First-principles data

We ran RPBE on the (100) surface of AlCr4Se8 (F-43m) and found that its DFT-RPBE adsorption energy E_ads of C is 4.29 eV.